DFT results

When ordered Ga₀.₅Al₀.₅P (112̄0) (R3m) (slab thickness = 7.8 Å) is calculated with r²SCAN, the electron affinity (EA) is 4.20 eV.
We ran GGA-PBE on a neutral Se antisite on the Pt site in 1T-PtSe₂ (P3̄m1) (in-plane strain: +1.5% biaxial, plane: (0001), cell size: 27 atoms, μ_Pt at the Pt-rich limit) (remark: doubtful: it includes the strain energy of another functional's geometry) and found that its formation enthalpy is 2.31 eV.
When AuLiGa (F4̄3m) is calculated with RPBE+D3, the DOS within ~0.2 eV of E_F is 0.427 states/eV per atom and the average v_F is 8.828 10⁵ m/s.
We ran AM05 on Na₂BiSbO₆ (R3) (remark: doubtful) and found that its directionally averaged hole effective mass (harmonic mean) is 5.731 mₑ.
We ran PBEsol+SOC on a Ga dopant on a Zn site (6-fold site) in AgZn₂ (P6₃/mmc) (doped with 12.5% gallium) (remark: doubtful: the k-mesh, or the interpolation on it, may be too coarse) and found that its DOS within ~0.4 eV of E_F is 0.188 states/eV per atom.
We ran GGA-PBE on a neutral O vacancy (next to 1 Al) in In2GaAlO6 (P-6m2) (30-atom cell) and found that its max. displacement of host atoms is 0.192 Å.
When ordered CdSe₀.₅Te₀.₅ (112̄0) (P3m1) (slab thickness = 6.8 Å) is calculated with GGA-PBE, the electron affinity (EA) is 3.95 eV.
When a (0 0 1)-oriented surface of zincospiroffite (Zn₂Te₃O₈) (slab thickness = 5.8 Å) is calculated with GGA-PBEsol, the mean nearest-neighbour (NN) spacing is 1.884 Å, the film thickness t from the outermost nuclear positions is 4.985 Å and the minimum nearest-neighbour distance is 1.855 Å.